a 3-atom Re cluster on monolayer MoSe2, unreacted with the surface by r2SCAN+rVV10 (remark: this method missed its lab check; rests on an intact structure that is metastable against reacting with the surface) => flat-lying to heaped or upright conversion energy -0.97 eV
a-InZnO (In:Zn = 1:3), Zn atom (bonded to 4 O; 3.67 Å from the defect) at an O vacancy holding one H (charge +1; as H on metal; the missing O was bonded to 4 Zn; nearest metals Zn at 1.9 Å, Zn at 2.0 Å, Zn at 2.1 Å, Zn at 2.7 Å and Zn at 3.4 Å) by HSE06 on r2SCAN geometries (remark: such values missed their lab check; a learned potential made the glass) => ⁶⁷Zn quadrupolar coupling constant C_Q -13.9 MHz
gas-phase dissociative ionization e⁻ + MgH(NEt2) → MgH + NEt2⁺ (rearranged) + 2 e⁻ by B2GP-PLYP-D3(BJ)//ωB97X-D3(BJ) (remark: not checked against measurements) => Eth (thermochemical, 0 K) 8.14 eV
interstitial oxygen close to the interface between Al2O3 and Al0.25Ga0.75N(0001), 0.9 Å into the amorphous Al2O3 from interface 1, the Ga face, (0001), of Al0.25Ga0.75N against Al2O3, bonded to 3 Al at charge +1, bonded to 3 Al at charge -2 by HSE (remark: one site in one model; the defect moves or rebonds away from this site; this method missed its lab check; includes rebonding) => mass-weighted displacement ΔQ between charge states 0 and -2 10.3 amu^½ Å
loss of one Br atom from adsorbed SiBrCl to the surface, forming SiCl* and Br*, on Si-terminated Mo5Si3(110) by optB88-vdW//rev-vdW-DF2 (remark: the same calculation in rev-vdW-DF2 missed its lab check) => forward activation barrier from the adsorbed reactant 0.60 eV
a-InGaO (In:Ga = 1:5), Ga atom (bonded to 4 O; 2.97 Å from the defect) at an O vacancy holding one H (charge +1; as H on metal; the missing O was bonded to 4 Ga; nearest metals Ga at 1.9 Å, Ga at 2.2 Å, Ga at 2.3 Å, Ga at 2.5 Å and Ga at 3.3 Å) by r²SCAN (remark: such values missed their lab check; a learned potential made the glass) => ⁷¹Ga QCC (C_Q) 28.2 MHz, electric field gradient asymmetry parameter 0.36
ferroelectric o-phase (Pca21) Hf0.5Zr0.5O2 (001) layer between two grounded Mo (110) contacts, 8 cation planes thick, ordered alloy, bcc Mo strained to fit the film, abrupt single-domain model, polarization counted from cubic fluorite, with 1/2 O added for each outermost cation at its top interface, at the top electrode by RPBE on r2SCAN+rVV10 geometries (remark: the same calculation in r2SCAN+rVV10 missed its lab check; includes any change in the interface's bonding) => ferroelectric modulation of the electron barrier height (polarisation away from minus towards the electrode) -0.19 eV
cubic GaP, Zn–vacancy complex (ZnGa–VP), charge +1, spin 1/2, about C3v symmetry, nucleus: P with 4 Ga at 2.36 Å, 5.8 Å from the atom with the most spin, mean of 3 alike by r2SCAN on HSE06 geometries (remark: this charge is never the stable one) => integrated spin magnetization in the atom's Voronoi volume 0.009 electrons
partially F-terminated AlN(0001) (three F to every four top Al atoms), P atom (bonded to 3 H, and to Al of the surface) of intact adsorbed PH3, coverage 1.00 per nm² by r2SCAN+rVV10 (remark: the slab has an unscreened polarization field; a bond of the surface opens) => P-H bond distance 1.40 Å, bond length between adsorbate P and surface Al 2.45 Å, height z (z = 0 at the top heavy atom of the adsorbate-free surface) 0.7 Å
OH-terminated 4H-SiC(0001) (one OH per surface Si atom), surface O atom (bonded to Si, and to C of the adsorbate; level with the adsorbate-free surface's top heavy atom) beside reacted CF2 (turned into CHF2 (with H from the slab, on O)), coverage 1.02 per nm² by HSE06 ΔSCF on r2SCAN+rVV10 geometries (remark: an idealized termination; other products may be lower) => O 1s binding energy (referenced to the vacuum level of the adsorbate-free surface, calibrated to one measured line) 537.52 eV
1L-WS2, one impact of a neutral 5 eV Cl atom, incident along the normal, on a line that passes 0.49 Å from S at the top and 1.42 Å from W 1.6 Å below the top, slab at 0 K by r2SCAN molecular dynamics (remark: not checked against measurements; one trajectory, not a mean) => outgoing kinetic energy of the scattered chlorine projectile 1.33 eV, fraction of incident energy retained by the reflected Cl 26.7 %, θ_out of reflected Cl w.r.t. the surface normal 14 °, θ_scat of reflected Cl (measured from the incident direction) 166 °
hexagonal La2O3 (P-3m1, No. 164), Sb substituting for La (SbLa), net spin 1 μB at charge -1 and 0 μB at charge -2, in a metastable form at charge -2 by HSE (remark: one charge is never the lowest (negative U); such values missed their lab check) => lattice relaxation energy in charge state -1, starting from the relaxed structure of charge state -2 1.17 eV, HR factor, q = -1, starting at the q = -2 geometry 45, effective phonon energy at charge -1, -1/-2 configuration coordinate 22 meV, lattice relaxation energy in charge state -2, starting from the relaxed structure of charge state -1 1.31 eV, HR factor, q = -2, starting at the q = -1 geometry 46, effective phonon energy at charge -2, -1/-2 configuration coordinate 24 meV
amorphous phase of In-Ga-Zn-O with 2:1:1 cation stoichiometry, O atom (bonded to 1 In, 1 Ga and 2 Zn; 3.56 Å from the defect) at an O vacancy holding one H (charge -1; as H on metal; the missing O was bonded to 1 In and 2 Ga; nearest metals Ga at 1.9 Å, Ga at 2.0 Å, In at 2.3 Å, In at 3.0 Å and Zn at 3.5 Å) by r²SCAN (remark: such values missed their lab check; a learned potential made the glass; it may ionize in a larger cell; metals trap two of the electrons, and in HSE06 such forms are almost never as stable as charge +1) => ¹⁷O NMR quadrupolar coupling parameter C_Q 2.71 MHz, electric field gradient asymmetry parameter 0.66
α-quartz GeO2, F–H complex (F_O–H_i), charge 0, atom: O with 2 Ge at 1.76 to 1.79 Å, 2.6 Å from the defect by r2SCAN ΔSCF (remark: such values missed their lab check) => EB(O 1s) − EB(O 1s, perfect crystal) -0.35 eV, initial-state O 1s binding-energy shift with respect to the pristine crystal -0.25 eV, ΔEB(O 1s) due to final-state effects (vs. the pristine host) -0.10 eV
initially bare Si(111), with adatoms and rest atoms (2×2), after adsorbing 1.3 Br per nm², 1.53 nm² cell by r2SCAN+rVV10 (remark: this method missed its lab check on level shifts) => shift of the vacuum level from the unmodified surface, relative to the potential deep in the slab 0.15 eV
an O vacancy near the interface of HfO2 on Ga-terminated GaAs(001), 0.1 Å into the GaAs from interface 1, the upper cation-terminated (001) face of GaAs against HfO2, total charge 0, reaction: the O vacancy + H2 → 2 H on its cations by r²SCAN (remark: one path at one site in one model; the products have a lower arrangement; not checked against measurements) => ETS − EFS 1.12 eV, reaction energy 0.33 eV
amorphous In-Zn oxide (In:Zn = 1:5), Zn atom (neighbours O at 1.94, 1.95 and 2.02 Å; H at 1.77 Å; nearest metal Zn at 2.70 Å; 1.77 Å from the defect) at an O vacancy holding one H (charge +1; as H on metal; the missing O was bonded to 4 Zn; nearest metals Zn at 1.9 Å, Zn at 1.9 Å, Zn at 2.1 Å, Zn at 2.6 Å and Zn at 3.2 Å) by r²SCAN (remark: not checked against measurements; a learned potential made the glass; without the cell's charged background, about 0.2 eV higher per unit of positive charge; with the core hole its sign may differ) => initial-state Zn 1s core-level binding energy shift relative to the Zn average in the defect-free film 0.95 eV, change in the atom's initial-state Zn 1s binding energy on introducing the defect 0.99 eV
Mo (Im-3m, No. 229), ordered alloy with W substituting for 1 of 16 Mo atoms, neutral Mo15W cell of symmetry Pm-3m by GGA-PBEsol => average cell edge a reduced to the host unit cell 3.132 Å
alpha-Al2O3, C–N complex (CO–NO), in its lowest form at each charge by r²SCAN (remark: the spin is unsure; not checked against measurements) => relaxation volume for q = +1, EF at the VBM 7.2 Å3, trace of the relaxation volume tensor for q = +1, EF at the CBM 15.1 Å3
Ga on Hf's site near the interface of amorphous HfO2 on amorphous InGaZnO4, 0.6 Å into the amorphous HfO2 from interface 2, at a site bonded to 8 O by HSE (remark: one site in one model; a metastable level; involves a charge at which the stack's own anions bond to each other; this method missed its lab check) => (+1/0) charge transition level above the a-InGaZnO4 VBM 1.72 eV, (+1/0) charge transition level below the CBM of amorphous InGaZnO4 0.91 eV, (+1/0) charge transition level above the a-HfO2 VBM 1.20 eV, (+1/0) charge transition level below the CBM of amorphous HfO2 4.35 eV
individual Bi adatom at the Rh(111) B-step with triangular microfacets by transition-state theory on r2SCAN+rVV10 with PBEsol's prefactor (remark: this method missed its lab check on barriers; the slab's magnetism may be an artefact; the prefactor is assumed, and may be tenfold off) => step-down rate per path via exchange with a step-edge atom at 25 °C 690 s⁻¹, step-down rate per path via exchange with a step-edge atom at 100 °C 51000 s⁻¹, step-down rate per path via exchange with a step-edge atom at 250 °C 6.9e+06 s⁻¹, step-down rate per path via exchange with a step-edge atom at 400 °C 1e+08 s⁻¹
α-cristobalite SiO2(101) with 4.9 OCH3 per nm², etch step (*O)3Si(OCH3) + H2O(g) → (*O)2Si(OCH3)(OH) + *OH (H2O breaking the Si-O back bond), 1.63 nm² cell by HSE06-D3(BJ)//r2SCAN+rVV10 (remark: r2SCAN+rVV10 missed its lab check on barriers) => reaction barrier measured from the adsorbed initial state 1.80 eV, transition-state energy relative to the separated reactants 1.41 eV, Ea (reverse) 1.09 eV
SiH3CH3* → CH3* + SiH3* on iPr-amd-precovered (1.3 nm⁻²) Ni/Si-terminated NiSi(111), 1.54 nm² cell, iPr-amd: N,N'-diisopropylacetamidinate by harmonic transition-state theory on RPBE//rev-vdW-DF2 (remark: an adsorbed state may be short-lived; only an estimate, as no saddle converged; the reactant is unbound in this method, so this means little) => log10(k1/s⁻¹), forward step, T = 200 °C -6.3, log10(k1/s⁻¹), forward step, T = 300 °C -3.4, log10(k1/s⁻¹), forward step, T = 400 °C -1.3
Si2Cl6 adsorbed on the PF3-precovered Si-terminated Mo3Si(110) surface (3.0 PF3/nm²), 1.35 nm² cell by RPBE//rev-vdW-DF2 (remark: the same calculation in rev-vdW-DF2 missed its lab check on clean surfaces) => adsorption energy ΔE_ads (exothermic negative) 0.65 eV